First-principles data

Within DFT (r2SCAN), Ca4CuO5 [I4/m] (on the lattice of Ca4AgO5) is found to have a net magnetic moment of 0.10 μB per atom.
Within DFT (PBEsol), Sc3CoPt2 [P4/mmm, #123] (pressure: 8 GPa) (remark: doubtful) is found to have a net magnetic moment of 0.05 μB per atom.
UFe2P2 [P4/nmm] (+1.5% biaxial strain in the (001) plane) was studied in DFT (PBEsol), where its net magnetic moment equals 0.05 μB per atom.
Fe7Ge [I4/mmm, #139] was studied in SCAN, where its net magnetic moment equals 2.32 μB per atom.
Within DFT (PBEsol), MgCoPt2B [P4/mmm, #123] (in the unit cell of MgCoNi2B) is found to have a net magnetic moment of 0.00 μB per atom.
TiMnSe4 [C2/m] was studied in optPBE-vdW, where its net magnetic moment equals 0.47 μB per atom.
MnFeCo4Ga2 [P4/mmm, #123] was studied in DFT (LDA), where its net magnetic moment equals 1.13 μB per atom.
VNi2Si3 [Fmmm, #69] was studied in DFT (r2SCAN), where its net magnetic moment equals 0.16 μB per atom.
ScHf2Fe9 [R-3m, #166] (+4.5% (0001) biaxial strain) was studied in DFT (r2SCAN), where its net magnetic moment equals 1.53 μB per atom.
Eu2H3Br [P-3m1, #164] was studied in DFT (PBEsol), where its net magnetic moment equals 2.33 μB per atom.
FeV3P4 [Pm, #6] was studied in DFT (PBEsol), where its net magnetic moment equals 0.08 μB per atom.
Within hybrid DFT (HSE06), Rh3Pt2Ni [P3m1, #156] (remark: not the ground state) is found to have a net magnetic moment of 1.05 μB per atom.
Within hybrid DFT (HSE06), A-site-ordered spinel CuInCr4Se8 (UUDD spin arrangement) is found to have a net magnetic moment of 0.00 μB per atom.
RhNi6Au [P4/mmm, #123] was studied in DFT (LDA), where its net magnetic moment equals 0.53 μB per atom.
CrGeAl2 [I4/mmm, #139] (pressure: 10 GPa) was studied in BEEF-vdW, where its net magnetic moment equals 0.00 μB per atom.
CaFeF5 [Immm, #71] was studied in DFT (r2SCAN), where its net magnetic moment equals 0.00 μB per atom.